Simulation summary

Q: What does DD-r²SCAN give for substitutional C on the O site (C$_{\mathrm{O}}$) in sapphire (Al$_2$O$_3$) (μ$_{tot}$(q = +6) = 0 μB, μ$_{tot}$(q = +5) = 1 μB, q = +5 in a metastable atomic configuration) (remark: it has rearranged away from the named sites; one charge is never the lowest (negative U); the same atoms are lower as another defect; an unsure charge correction; such barriers missed their lab check, and real ones can be far lower)?
A: The classical hole capture barrier at charge +5 from the configuration coordinate diagram is 0.56 eV and the non-radiative hole-capture barrier by Marcus theory, starting from charge state +5 is 0.39 eV.

Task: estimate the r2SCAN meta-GGA result for the Si–W complex (Si$_{\mathrm{Hf}}$–W$_{\mathrm{Hf}}$) in baddeleyite-type HfO$_2$ (μ$_{tot}$(q = 0) = 2 μB, μ$_{tot}$(q = -1) = 1 μB, q = -1 in a metastable atomic configuration) (remark: from an extrapolated curve; such barriers missed their lab check, and real ones can be far lower).
Answer: classical activation energy for electron capture at charge 0, from the CC diagram 0.06 eV and Marcus activation energy for electron capture by the defect in charge state 0 0.08 eV

Task: estimate the HSE06 hybrid DFT result for the C–Na complex (C$_{\mathrm{Si}}$–Na$_{\mathrm{i}}$) in Si (net spin moment: 0 μB for charge +1, 1 μB for charge 0) (remark: one charge is never the lowest (negative U); the pair isn't bound at some charges; one vibration describes it poorly; from an extrapolated curve; such barriers missed their lab check, and real ones can be far lower).
Answer: classical activation energy for electron capture at charge +1, from the CC diagram 0.34 eV

Task: estimate the HISS result for the Al–H complex (Al$_{\mathrm{Zr}}$–H$_{\mathrm{i}}$) in HfZrO$_4$ (Pc) (μ$_{tot}$(q = -1) = 1 μB, μ$_{tot}$(q = -2) = 0 μB, q = -1 in a metastable atomic configuration) (remark: one charge is never the lowest (negative U); the host also self-traps holes; such barriers missed their lab check, and real ones can be far lower).
Answer: classical hole capture barrier at charge -2 from the configuration coordinate diagram 0.23 eV and non-radiative hole-capture barrier by Marcus theory, starting from charge state -2 0.06 eV

Task: estimate the r2SCAN meta-GGA result for the C–F complex (C$_{\mathrm{Si}}$–F$_{\mathrm{i}}$) in alpha-quartz SiO$_2$ (P3$_2$21) (net spin moment: 0 μB for charge +1, 1 μB for charge 0) (remark: the same atoms are lower as another defect; it has rearranged away from the named sites; the carrier changes its orbital on the way; one vibration describes it poorly; such barriers missed their lab check, and real ones can be far lower).
Answer: classical hole capture barrier at charge 0 from the configuration coordinate diagram 0.64 eV

Q: What does HISS give for substitutional Ta on the Ti site (Ta$_{\mathrm{Ti}}$) in rutile TiO$_2$ (P4$_2$/mnm) (net spin moment: 0 μB for charge +1, 1 μB for charge 0) (remark: the carrier changes its orbital on the way; depends on the cell's size; the host also self-traps holes; such barriers missed their lab check, and real ones can be far lower)?
A: The classical hole capture barrier at charge 0 from the configuration coordinate diagram is 1.31 eV and the non-radiative hole-capture barrier by Marcus theory, starting from charge state 0 is 1.40 eV.

Q: What does HISS give for the Mn–Sn complex (Mn$_{\mathrm{Ga}}$–Sn$_{\mathrm{Ga}}$) in GaN (net spin moment: 3 μB for charge +2, 4 μB for charge +1) (remark: the pair isn't bound at some charges; such barriers missed their lab check, and real ones can be far lower)?
A: The classical hole capture barrier at charge +1 from the configuration coordinate diagram is 0.01 eV and the non-radiative hole-capture barrier by Marcus theory, starting from charge state +1 is 0.02 eV.

Task: estimate the DD-r²SCAN result for the Hf–O complex (Hf$_{\mathrm{Si}}$–O$_{\mathrm{i}}$) in β-Si$_3$N$_4$ (μ$_{tot}$(q = -1) = 1 μB, μ$_{tot}$(q = -2) = 0 μB, q = -1 in a metastable atomic configuration) (remark: one charge is never the lowest (negative U); from an extrapolated curve; such barriers missed their lab check, and real ones can be far lower).
Answer: classical hole capture barrier at charge -2 from the configuration coordinate diagram 0.83 eV

Task: estimate the r2SCAN meta-GGA result for the H–O complex (H$_{\mathrm{i}}$–O$_{\mathrm{i}}$) in beta-Ga$_2$O$_3$ (C2/m) (net spin moment: 1 μB for charge +2, 0 μB for charge +1) (remark: the pair isn't bound at some charges; such barriers missed their lab check, and real ones can be far lower).
Answer: classical activation energy for electron capture at charge +2, from the CC diagram 0.37 eV

Task: estimate the HSE06 hybrid DFT result for C on O's site in monoclinic ZrO2 (P21/c) (on the O site with 3 Zr neighbours at a mean 2.09 Å, net spin 0 μB at charge +6 and 1 μB at charge +5) (remark: it has rearranged away from the named sites; one charge is never the lowest (negative U); an unsure charge correction; the host also self-traps holes; such barriers missed their lab check, and real ones can be far lower).
Answer: classical hole capture barrier at charge +5 from the configuration coordinate diagram 0.12 eV and non-radiative hole-capture barrier by Marcus theory, starting from charge state +5 0.23 eV

Task: estimate the DD-r²SCAN result for the Mg–Si complex (Mg$_{\mathrm{Si}}$–Si$_{\mathrm{C}}$) in 4H-SiC (on the quasi-cubic site of C and the quasi-cubic site of Si, net spin 1 μB at charge +3 and 2 μB at charge +2) (remark: it has rearranged away from the named sites; one charge is never the lowest (negative U); one vibration describes it poorly; from an extrapolated curve; such barriers missed their lab check, and real ones can be far lower).
Answer: classical hole capture barrier at charge +2 from the configuration coordinate diagram 0.96 eV